DFT results

r2SCAN meta-GGA predicts that a (110)-oriented cubic CrMnSiV surface in F-43m (8.0 Å film) (remark: doubtful) has an average nearest-neighbour interatomic distance of 2.469 Å, an extent of the slab's atomic coordinates along the surface normal of 6.204 Å and a minimum atomic pair distance r_min of 2.465 Å.
r2SCAN meta-GGA gives a (10-10)-oriented hexagonal Mg2Tl surface in P-62m (14.1 Å film) an average nearest-neighbour interatomic distance of 2.976 Å, an extent of the slab's atomic coordinates along the surface normal of 12.17 Å and a minimum atomic pair distance r_min of 2.918 Å.
r2SCAN meta-GGA gives the (101) surface of Ca2Mg3La in P4/mmm (11.1 Å film) an average nearest-neighbour interatomic distance of 3.384 Å, an extent of the slab's atomic coordinates along the surface normal of 9.729 Å and a minimum atomic pair distance r_min of 3.306 Å.
DFT (PBEsol) predicts that a (010) film of ordered CaGa1.5Al0.5 (about 9 Å thick (on the ordered crystal's own axes), with Ge for the outermost Al) has an average nearest-neighbour interatomic distance of 2.765 Å, an out-of-plane distance between the outermost atoms of 6.978 Å and a distance from a substituent to the closest unsubstituted atom of the slab of 2.603 Å.
r2SCAN meta-GGA predicts that a (001)-oriented tetragonal GaSb surface in P42/mnm (8.7 Å film) has an average nearest-neighbour interatomic distance of 2.628 Å, an extent of the slab's atomic coordinates along the surface normal of 6.994 Å and a minimum atomic pair distance r_min of 2.615 Å.
rVV10 predicts that a sheet of monoclinic PtSe6TiV in Cm (1 layer) has an average nearest-neighbour interatomic distance of 2.500 Å, an out-of-plane distance between the outermost atoms of 3.295 Å, a lattice constant a of 3.587 Å and a b lattice parameter of 18.28 Å.
r2SCAN meta-GGA gives a (110)-oriented orthorhombic IrOTi3 surface in Cmcm (5.7 Å film) an average nearest-neighbour interatomic distance of 2.138 Å, an extent of the slab's atomic coordinates along the surface normal of 4.751 Å and a minimum atomic pair distance r_min of 1.987 Å.
r2SCAN meta-GGA predicts that a (001)-oriented monoclinic Ge4Pd2Sr3 surface in C2/m (17.5 Å film) has an average nearest-neighbour interatomic distance of 2.730 Å, an extent of the slab's atomic coordinates along the surface normal of 15.41 Å and a minimum atomic pair distance r_min of 2.383 Å.
r2SCAN meta-GGA gives a (010)-oriented orthorhombic Al2CuGaIr2Ti3 surface in Amm2 (6.2 Å film) an average nearest-neighbour interatomic distance of 2.546 Å, an extent of the slab's atomic coordinates along the surface normal of 4.526 Å and a minimum atomic pair distance r_min of 2.480 Å.
HSE06+D3 gives a sheet of orthorhombic AgCl3Co in Cmc21 (1 layer) (remark: not the ground state) an average nearest-neighbour interatomic distance of 2.342 Å, an out-of-plane distance between the outermost atoms of 8.229 Å, a lattice constant a of 3.784 Å and a b lattice parameter of 6.338 Å.
DFT (PBEsol) predicts that a (100)-oriented tetragonal Co2CsS2 surface in I4/mmm (5.6 Å film) has an average nearest-neighbour interatomic distance of 2.384 Å, an extent of the slab's atomic coordinates along the surface normal of 4.597 Å and a minimum atomic pair distance r_min of 2.058 Å.
r2SCAN meta-GGA gives a (101)-oriented tetragonal Hf5RhSb2 surface in I4/mcm (12.2 Å film) an average nearest-neighbour interatomic distance of 2.753 Å, an extent of the slab's atomic coordinates along the surface normal of 11.20 Å and a minimum atomic pair distance r_min of 2.537 Å.
HSE06 hybrid DFT predicts that a (100)-oriented orthorhombic Mg2SSe2Zn surface in Cmc21 (18.5 Å film) has an average nearest-neighbour interatomic distance of 2.435 Å, an extent of the slab's atomic coordinates along the surface normal of 16.68 Å and a minimum atomic pair distance r_min of 2.358 Å.
DFT (PBEsol) gives the (001) surface of B-Ta2O5 in C2/c (13.4 Å film) an average nearest-neighbour interatomic distance of 1.880 Å, an extent of the slab's atomic coordinates along the surface normal of 14.60 Å and a minimum atomic pair distance r_min of 1.743 Å.
r2SCAN meta-GGA predicts that a (110)-oriented tetragonal AlCr5 surface in P4/mmm (6.1 Å film) (remark: doubtful) has an average nearest-neighbour interatomic distance of 2.555 Å, an extent of the slab's atomic coordinates along the surface normal of 4.446 Å and a minimum atomic pair distance r_min of 2.531 Å.
DFT (PBEsol) predicts that the (110) surface of YbCeSe3 in Cmcm (15.2 Å film) has an average nearest-neighbour interatomic distance of 2.777 Å, an extent of the slab's atomic coordinates along the surface normal of 14.07 Å and a minimum atomic pair distance r_min of 2.725 Å.